Computed values

Within transition-state theory on r2SCAN+rVV10, the reaction Ru(PhEt)(Et-chd) → Ru(PhEt)* + Et-chd (Ru(PhEt)(Et-chd) = (1-ethyl-1,4-cyclohexadiene)(ethylbenzene)ruthenium) at a full inhibitor layer of butylphosphonic acid (bound by BuPO3H2 + OH* → PC4H10O3* + H2O; 3.4 per nm²) on amorphous SiO2 with 4.1 OH per nm² (1.45 nm² cell, gas at 10 Pa) (remark: not checked against measurements; a spectator ligand has slipped on or left its metal; from a constrained structure, not a true saddle; one patch of a glass that a learned potential made; the constraint may raise the top; the slab has a lower form; the true top may be higher; with estimated vibrations) is found to have a common logarithm of the net per-site reaction rate in s⁻¹ at 150 °C, competition from other reactions ignored of -43.1, a common logarithm of the net per-site reaction rate in s⁻¹ at 250 °C, competition from other reactions ignored of -35.3 and a common logarithm of the net per-site reaction rate in s⁻¹ at 350 °C, competition from other reactions ignored of -30.0.
The reaction [C5H7O2]* + Ru(EtCp)(NC4H4) → EtCp* + [C5H7O2]Ru(NC4H4) (Ru(EtCp)(NC4H4) = (ethylcyclopentadienyl)(pyrrolyl)ruthenium) at a full inhibitor layer of acetylacetone (enol) (bound by Hacac + NH2* → C5H7O2* + NH3; 3.4 per nm²), less one molecule per cell, on amorphous Si3N4 with 4.3 NH2 and 4.3 NH per nm² (1.16 nm² cell, gas at 10 Pa) was studied in transition-state theory on HSE06-D3(BJ)//r2SCAN+rVV10 (remark: not checked against measurements; from a constrained structure, not a true saddle; its edge-sharing tetrahedra may be unusually reactive; one patch of a glass that a learned potential made; the final products' energy is unknown; the slab has a lower form; with estimated vibrations), where its common logarithm of the net per-site reaction rate in s⁻¹ at 150 °C, competition from other reactions ignored equals -73.1, its common logarithm of the net per-site reaction rate in s⁻¹ at 250 °C, competition from other reactions ignored equals -59.5 and its common logarithm of the net per-site reaction rate in s⁻¹ at 350 °C, competition from other reactions ignored equals -50.2.